First-principles data

At the r2SCAN+rVV10 level, the band of the antisymmetric N-H stretch of weakly hydrogen-bonded NH2 bonded to Si (one mode per cell) at the reacting site before the step N-H* + SiHCl3 → N-SiHCl2* + HCl on β-Si₃N₄(0001) with 6.0 NH₂/nm² and 6.0 NH/nm² (simulation cell of 1.5 nm²) (remark: such values missed their lab check in r2SCAN+rVV10) shows a harmonic frequency of 3601 cm^-1 and an ω_harm (D in place of H) of 2654 cm^-1. At the r2SCAN with a full core hole level, an O atom (neighbours Zn at 1.91 Å (which has 4 O), Zn at 2.00 Å (4 O), Zn at 2.01 Å (4 O), In at 2.13 Å (4 O); 2.89 Å from the defect) at an O vacancy (charge 0; the missing O was bonded to 1 In and 2 Zn; nearest metals Zn at 1.4 Å, Zn at 1.7 Å, In at 1.9 Å, Zn at 3.4 Å and Zn at 3.5 Å) in amorphous In-Zn oxide (In:Zn = 1:1) (1 eV broadening, energy scale calibrated to ZnO's measured peak) (remark: such values missed their lab check; a learned potential made the glass) shows an O K-edge onset energy (σ = 0.25 Mb) of 532.33 eV, an E_centroid (O K-edge XAS, 528–548 eV) of 538.66 eV, an oxygen K-edge absorption peak energy (1st of 2 peaks) of 534.8 eV and an energy of the 2nd of 2 peaks in the O K-edge XANES of 537.5 eV. According to RPBE ΔSCF on r2SCAN+rVV10 geometries, a surface Co atom (bonded to 9 Co, and to C and O of the adsorbate; level with the adsorbate-free surface's top heavy atom; one of 2 alike) beside intact adsorbed CoCp(CO)2 on clean Co(0001) (areal coverage of 1.19 per square nanometer) (remark: its lab check passed, but had no case like this; its calibration, in a metal, may not carry over; about the mean of a spin-split line) has a Co 2p3/2 BE (vs. E_F, one-point calibration to experiment) of 778.21 eV. At the rev-vdW-DF2 level, the reaction IrO(EtCp)* → Ir(EtCp)* + O* on Ir(100) (remark: this method missed its lab check; an adsorbate's ring lies on the surface, and has nearly left its metal) shows an intrinsic activation energy of the surface step, from the adsorbed reactant of 0.59 eV. According to PBEsol on HSE06 geometries, the Ti-S pair (Ti_Hf–S_O) in m-hafnium(IV) oxide (charge +1, spin 1/2, on the O site with 3 Hf at a mean 2.08 Å, about C1 symmetry, nucleus: O with 3 Hf at 2.07 to 2.13 Å, 3.05 Å from the atom with the most spin) (remark: this charge is never the stable one) has a ¹⁷O isotropic hyperfine coupling constant of -4.68 MHz, a ¹⁷O anisotropic HFCC A_aniso (A∥ = A_iso + 2A_aniso) of -4.19 MHz, an electric quadrupole interaction constant eQV_zz/h of O-17 of 1.58 MHz and an atomic spin population (Voronoi partitioning) of 0.030 electrons. At the DD-PBE0 on HSE06 geometries level, Mg on B's site next to interstitial H in h-BN (P63/mmc) (at the measured lattice, charge -1, spin 1/2, about Cs symmetry, nucleus: N with 1 H at 1.02 Å, 2 B at 1.44 Å and 1 Mg at 2.17 Å, 3.69 Å from the atom with the most spin) (remark: this charge is never the stable one) shows a ¹⁴N Fermi contact hyperfine constant of 8.45 MHz, a ¹⁴N anisotropic hyperfine constant b (A∥ = a + 2b) of 1.51 MHz, a C_Q(¹⁴N) of -1.58 MHz and an atomic spin population (Voronoi partitioning) of 0.028 electrons. According to ωB97M-V//r2SCAN+rVV10, the reaction P(SiH3)3(g) + Cl* → P(SiH3)2* + SiH3Cl(g) (exchange with a surface group; the two bonds swap partners) at a surface Ge atom on Ge(001) surface with a 2×1 surface unit cell and Cl termination (surface supercell of 2.56 nm²) (remark: not checked against measurements; includes a rearrangement after desorption) has a maximum uphill energy along the full pathway through desorption, from any state to any later one of 0.57 eV. According to r2SCAN+rVV10, the reaction ZrBr2* + F* + SiBr4(g) → ZrBr3* + SiFBr3(g) at a top Zr atom (originally bonded to 6 F; already out on the surface, 6.4 Å from its lattice site) on fluorinated monoclinic ZrO2(-111), with 18.0 F per nm² (in a rebuilt form of the surface, 1.33 nm² cell) (remark: not checked against measurements; the surface has many rebuilt forms, and lower ones may exist; the surface is metastable, as it has a lower form) has a reaction energy of ligand uptake of -0.30 eV. According to binary-encounter-Bethe (BEB) theory on G0W0 levels//ωB97X-D3(BJ), gaseous SiH2(PH3) (name: dihydrido(phosphine)silicon) (remark: not checked against measurements) has an ionization rate constant K_iz for Maxwellian electrons at T_e = 2 eV of 8.1e-16 m³/s, an ionization rate constant K_iz for Maxwellian electrons at T_e = 3 eV of 4.7e-15 m³/s, an ionization rate constant K_iz for Maxwellian electrons at T_e = 5 eV of 2.3e-14 m³/s and an ionization rate constant K_iz for Maxwellian electrons at T_e = 10 eV of 9.5e-14 m³/s. At the r2SCAN+rVV10 level, the etch step (*NH)2(*O)Si(OH) + HF(g) → (*NH)2SiF(OH) + *OH (HF breaking the Si-O back bond) on a-Si₂N₂O slab carrying 1.7 NH₂, 3.4 OH and 3.4 NH per nm² of surface (Si center, neighbors before reaction O (1.62 Å), O (1.66 Å), N (1.70 Å) and N (1.73 Å), scission of the 1.66 Å bond, 1.18 nm² cell) (remark: one patch of a glass that a learned potential made; one site of one small amorphous model; the surface is metastable, as it has a lower form) shows a Si-F distance at the transition state (a bond that the reaction forms) of 2.04 Å, a O-H distance at the transition state (a bond that the reaction forms) of 1.03 Å, a scissile F–H bond length in the transition structure of 1.49 angstrom, a scissile Si–O bond length in the transition structure of 1.87 angstrom and a ν_imag(TS) (lower bound) of 307 cm^-1. According to r²SCAN, amorphous In-Zn mixed oxide with a molar In-to-Zn ratio of 5:1 (defectless) (remark: such values missed their lab check; a learned potential made the glass) has a mean size of the quadrupole coupling C_Q of ⁶⁷Zn, highest of 7 quenched samples of 23.3 MHz and a 1σ variation of the mean ⁶⁷Zn C_Q magnitude across 7 quenched samples of 1.8 MHz. According to r²SCAN, La,Y-codoped t-Hf₀.₅Zr₀.₅O₂ (P42/nmc) with 6.25% La and 6.25% Y on the cation sublattice and 3.12% of O sites vacant for charge compensation (relaxed lattice parameters and positions (zero stress), one Hf₁₄Zr₁₄La₂Y₂O₆₂ SQS, no configurational averaging) (remark: not checked against measurements; the tetragonal cell is distorted, and is tetragonal only on average) has an ε_∞ (mean) of 4.79. According to PBEsol on r2SCAN+rVV10 geometries, the Ruddlesden-Popper phase Ba₄Ti₃O₁₀ (strained film, (001) orientation, 0% biaxial strain, space group Fmm2, axes per the ideal Ruddlesden–Popper cell, a ≤ b) (remark: not checked against measurements) has an a-axis Born effective charge averaged over the O atoms of -2.96 e, a ⟨Z*_bb⟩ of O of -2.96 e and a Born effective charge along c averaged over all O ions of -2.90 e. According to r2SCAN+rVV10//rev-vdW-DF2, hydrogen transfer from cyclo[C(CH₃)CH₂CH₂CH₂CH]* to the Al-terminated D0_23-ZrAl₃(110) surface, giving cyclo[C(CH₃)CH₂CH₂CHCH]* + H* (remark: not checked against measurements) has an energy change of the surface reaction, each species adsorbed on its own of 0.01 eV. At the r2SCAN molecular dynamics level, a recoiling In atom in ordered In₀.₅Ga₀.₅As (CuAu-ordered ZB, knock-on atom with 4 As neighbours, 144-atom box at 0 K, recoil direction [0.59 -0.24 1], 47° off the nearest bond, undeflected path passing 1.1 Å from the As atom 4.7 Å ahead) (remark: not checked against measurements) shows a minimum recoil energy to leave any persistent lattice defect of 12.5 eV and an E_d (Frenkel defect, not necessarily of the primary knock-on atom) of 12.5 eV. According to r²SCAN, an extra W atom in fluorosilicate glass (SiOF) with 7% F (charge 0, mean over cells' lowest sites) (remark: the glass is a bond-switching model) has a Bader charge of W of 1.18 e and a total spin magnetic moment of 2 μ_B. According to DD-r2SCAN, a F vacancy (V_F) in fluorite calcium difluoride (total magnetic moment 0 μB for q = +1 and 1 μB for q = 0) (remark: such barriers missed their lab check, and real ones can be far lower) has a Marcus activation energy for electron capture by the defect in charge state +1 of 0.08 eV. According to r²SCAN, an O atom (bonded to 2 Ga and 1 Zn; 2.78 Å from the defect) at an O vacancy (charge +2; the missing O was bonded to 2 Ga and 1 Zn; nearest metals Zn at 2.1 Å, Ga at 2.4 Å, Ga at 2.6 Å, Ga at 2.9 Å and Ga at 3.2 Å) in amorphous Ga-Zn oxide (Ga:Zn = 5:1) (remark: not checked against measurements; a learned potential made the glass; without the cell's charged background, about 0.2 eV higher per unit of positive charge; with the core hole its sign may differ) has an initial-state O 1s core-level shift (CLS) from the mean O binding energy in the defect-free film of 0.13 eV and an initial-state O 1s core-level shift (CLS) from the same atom's binding energy in the pristine structure of 0.29 eV. According to r2SCAN+rVV10, the band of the bend of OH bonded to Si (mixed with the motion of the slab's own bonds; the lower in wavenumber of 2 such; one mode per cell) at the reacting site after the step Mo(CO)6 → Mo(CO)5* + CO on α-cristobalite SiO2(101) with 4.9 single silanols per nm² (1.6 nm² cell) (remark: not checked against measurements; the product may have lower forms; less sure, as it couples to atoms that were held) has an infrared band strength per cell for out-of-plane polarisation of 38 km/mol. At the r2SCAN+rVV10 with HSE06 band edges level, vanadium incorporated on the Sb sublattice in antimonselite (diantimony triselenide) (Wyckoff position 4c, coordinated by 5 Se at an average distance of 2.84 Å) (remark: this method missed its lab check on levels) shows a zero-phonon energy for hole capture at a centre of charge -1 of 0.83 eV, a relaxation energy for hole capture in charge state -1 of 0.20 eV, an average phonon energy for hole capture in charge state -1 of 21 meV, a lower bound on the electron–phonon coupling strength (Huang–Rhys S) for hole capture at defect charge -1 of 9.3, a crossing-point barrier for nonradiative multiphonon hole capture by the center in charge state -1 of 0.50 eV and a luminescence band width at 300 K for capture of a hole by the defect with charge -1 of 0.25 eV. At the r2SCAN+rVV10//rev-vdW-DF2 level, the dissociation of adsorbed MoF₆ into adsorbed MoF₅ and F on CO-precovered Mo(321) (7.2 CO per nm²) (A = 1.11 nm²) (remark: the same calculation in rev-vdW-DF2 missed its lab check on clean surfaces' barriers; the layer rearranges into a higher form than its reference, and a lower one may exist) shows an apparent activation energy relative to the gas-phase reactant of -2.15 eV. According to binary-encounter-Bethe (BEB) theory on G0W0 levels//ωB97X-D3(BJ), gaseous GeCl2(OH) (name: dichloro(hydroxo)germanium) (remark: not checked against measurements) has an electron energy E_max at peak ionization cross section of 72 eV. According to HISS, phosphorus vacancy near the heterointerface of pseudomorphic In₀.₅Ga₀.₅P grown on GaAs(001) (0.7 Å into In₀.₅Ga₀.₅P from interface 1, local environment 3 Ga + 1 In) (remark: one site in one model; includes a wider rearrangement of the stack; not converged with the cell's size; the same calculation in HSE06 missed its lab check) has a Hubbard U of the defect level, U_eff, with q = -2 as the middle charge state of -0.09 eV. At the r2SCAN+rVV10 level, gadolinium and titanium co-doped monoclinic Hf₀.₅Zr₀.₅O₂ (P21/c) on 6.25% and 3.12% of cation sites respectively, with 1.56% of O sites vacant for charge compensation (relaxed lattice parameters and positions (zero stress), one Zr₁₅Hf₁₄Gd₂TiO₆₃ SQS, no configurational averaging) shows a mean static relative permittivity at constant strain of 18.8, a minimum principal static dielectric constant (clamped, constant strain) of 15.9, an intermediate principal clamped static permittivity ε^S of 19.4 and a largest principal static dielectric constant at fixed strain of 21.0. At the HSE06 at r2SCAN's lattice level, N on O's site next to Ti on Zr's site in monoclinic ZrO2 (P21/c) (charge +4, at a 3-fold site of O, C1 symmetry, local vibrational mode: the highest of 2, mainly a stretch of O-N) (remark: its lab check passed, but had no case like this) shows a harmonic vibrational frequency of 1222 cm^-1. At the RPBE//r2SCAN+rVV10 level, the ligand transfer F* + Al(CH3)3 → CH3* + AlF(CH3)2, which hands CH3 to a top Al atom (originally bonded to 6 F; already with 1 CH3 in place of as many F) on alpha-AlF₃ (011̄2), 6-fold coordinated site (cell area 1.92 nm²) (remark: not checked against measurements) shows a binding energy of the reactant on the surface before reaction (negative if bound) of -0.53 eV. At the rev-vdW-DF2 level, H diffusion along the coincidence interface of Cu(111) with two sheets of graphene (graphene strained by -1.5% and -1.5% to fit a 12:13 surface-cell match at 16.1° rotation) (remark: the same calculation in r2SCAN missed its lab check; an idealized interface) shows a relative energy of substitutional H, referenced to the most stable H state there of 0.89 eV and a relative energy of interstitial H, referenced to the most stable H state there of 0.00 eV. At the HISS level, a Si dangling bond (backed by three C) near the interface of Al2O3 on 4H-SiC(0001) (0.8 Å into the 4H-SiC from interface 1, the Si face, (0001), of 4H-SiC against Al2O3, total charge 0, reaction: Si• + NH3 → Si-NH2 + H) (remark: one path at one site in one model; an end point may not be fully relaxed; the path dips below its start; not checked against measurements) shows an IS energy referenced to the separated reactants, neutral dangling bond and gas-phase NH₃ of 0.20 eV. At the transition-state theory with Eckart tunneling on PW6B95-D3(BJ)//ωB97X-D3(BJ) level, the gas-phase oxidative addition Ir(EtCp)(CO) + NH3 → IrH(EtCp)(NH2)(CO) (remark: the same calculation in ωB97M-V missed its lab check on rates; needs a change of spin, so may be far slower; overstated, as the saddle lies below the reactants; may be far slower at low pressure; strong spin-orbit coupling is left out) shows a log10(k_∞/cm³ molecule⁻¹ s⁻¹) at 100 °C on the singlet surface of -9.7, a log10(k_∞/cm³ molecule⁻¹ s⁻¹) at 200 °C on the singlet surface of -10.6, a log10(k_∞/cm³ molecule⁻¹ s⁻¹) at 300 °C on the singlet surface of -11.2 and a log10(k_∞/cm³ molecule⁻¹ s⁻¹) at 400 °C on the singlet surface of -11.5. According to transition-state theory on HSE06-D3(BJ)//r2SCAN+rVV10, the reaction N-AlMe2* + NH2 → N-AlMe(CH2)* + NH3 (hydrogen abstraction by a radical; following N-H* + AlMe3 → N-AlMe2* + CH4; the grafted Al is bonded to one N and one NH2 of the surface) on AlN(101̄0) with NH₂ and H coadsorbed on all surface Al and N sites, respectively (one per site) (simulation cell of area 0.93 nm²) (remark: not checked against measurements) has a base-10 logarithm of the forward reaction rate constant (s⁻¹) from the adsorbed complex at 100 °C of 8.7. According to RPBE on r2SCAN geometries, Hf interstitial in a-Ni₅₀Zr₅₀ (largest interstitial voids as initial sites, relaxed, arithmetic mean over sites) (remark: the same calculation in r2SCAN missed its lab check; a learned potential made the glass; other atoms move most in some hops; single hops understate the barrier to diffusion) has a lowest hopping barrier (single jump) of 1.10 eV. At the r2SCAN with semicore states level, a Ga atom (bonded to 4 O at 1.82 to 1.86 Å) (the higher in coupling of 2 such) in a-Ga₂O₃ (melt-quench model no. 8, without defects) (remark: such values missed their lab check; a learned potential made the glass) shows a C_Q (e²qQ/h) of ⁷¹Ga of -12.4 MHz.